Calculated properties

crystal	case	method	r(N-La) at the TS, bond formed [Å]	r(Ga-F) at the TS, bond formed [Å]	gallium-nitrogen distance in the transition-state geometry, for the bond that breaks [Å]	lower-bound estimate of the imaginary harmonic frequency at the transition state [cm⁻¹]
(0001)-oriented LaF3 surface	ligand transfer F* + Ga(NMe2)3 → NMe2* + GaF(NMe2)2, which hands NMe2 to a top La atom (originally bonded to 9 F), 1.33 nm² surface cell	r²SCAN+rVV10	2.46	1.90	3.04	69